{"compound": "regular Si-Si bond with added H and OH near the interface of Si4O5N2 on Si(001)", "system": "0.1 Å into the a-Si4O5N2 from interface 2", "method": "TASK", "remark": "one site in one model; one charge is only metastable; a lower structure may be missing; its depth differs with its charge; the same calculation in HSE06 missed its lab check", "transition level above valence band of Si (+2/+1) [eV]": -0.14, "transition level above valence band of Si (+2/0) [eV]": -0.83, "transition level above valence band of Si (+1/0) [eV]": -1.52}
{"compound": "Si-site P complexed with H in the vicinity of the Si(001)–SiO2 interface", "system": "2.7 angstroms inside the silicon from interface 1", "method": "TASK", "remark": "one site in one model; one charge is only metastable; includes a wider rearrangement of the stack; its depth differs with its charge; the same calculation in HSE06 missed its lab check", "transition level above valence band of Si (+2/0) [eV]": -1.06, "transition level above valence band of Si (+1/0) [eV]": -2.26}
{"compound": "interstitial H in the HfSiO4/Si(001) interface region", "system": "0.1 Å into the Si from interface 2, the lower (001) face of Si against HfSiO4, bonded to 1 O at charge +1, bonded to 1 Si at charge -1", "method": "HSE", "remark": "one site in one model; a metastable level; its rebonding leaves an atom further out short of a bond; this method missed its lab check", "transition level above valence band of Si (+1/0) [eV]": 1.05, "transition level below conduction band of Si (+1/0) [eV]": 0.07, "transition level above valence band of amorphous HfSiO4 (+1/0) [eV]": 4.39, "transition level below conduction band of amorphous HfSiO4 (+1/0) [eV]": 1.51, "transition level above valence band of Si (0/-1) [eV]": 0.50, "transition level below conduction band of Si (0/-1) [eV]": 0.62}